Simulation summary

a calculation of effective masses (r2SCAN on HSE06+D3's structure, without spin-orbit coupling) run on Cd2SeBr2 [P-3m1] finished: lowest hole effective mass in any crystal direction = 0.76 m₀, separation ΔE between the top valence band and the next lower band at the hole band edge = 0.00 eV, smallest splitting between the lowest and next conduction bands near the conduction band minimum = 1.62 eV, closest approach in energy of the top valence band to the next lower band around the VBM = 0.00 eV